Q: What does r2SCANh give for BaO (space group P4/nmm)?
A: The net magnetic moment μ is 0.0 μ_B/atom.

Task: estimate the r2SCAN+rVV10 result for NO<sub>3</sub>I (space group P2<sub>1</sub>2<sub>1</sub>2<sub>1</sub>).
Answer: net magnetic moment μ 0.0 μ_B/atom